Computed values

According to hybrid DFT (HSE06), Nb on Mg's site in MgO (space group Fm-3m) (charge 0, spin 3/2, about Oh symmetry, nucleus: Nb with 6 O at 2.21 Å, part of the defect and with the most spin) (remark: transition-metal guests' couplings missed their lab check; much of the isotropic part may be the PAW potential's error; the PAW potential put a test molecule's isotropic part far off; the orbital term is left out, and may be large) has a ⁹³Nb principal hyperfine coupling constant of smallest magnitude of -245 MHz, an intermediate-magnitude principal value of the ⁹³Nb hyperfine tensor of -245 MHz, a ⁹³Nb principal hyperfine coupling constant of largest magnitude of -245 MHz and a core-polarisation (CP) term in the isotropic HFCC of niobium-93 of -37.9 MHz.